Calculated properties

When 3C-SiC (F-43m) with V on 1.56% of the Si sites (7.6×10²⁰ cm⁻³) (periodic array of neutral dopants, at the undoped r2SCAN lattice, site symmetry -42m, no spin-orbit coupling) is calculated with r2SCAN meta-GGA (remark: not checked against measurements; another form is close in energy, and other methods may prefer it), the mean position of the second-lowest majority-spin-channel V-d state in the conduction band with respect to the valence-band top is 2.98 eV, the bottom of the second-lowest majority-spin vanadium d level in the conduction band above the valence band edge is 2.46 eV, the E_top(second-lowest V d level, majority spin, in CB) − E_VBM is 3.59 eV, the filling of the second-lowest majority-spin V d level in the conduction band is 0.0 % and the V-projected weight of the second-lowest majority-spin V d level within the conduction band is 40 %.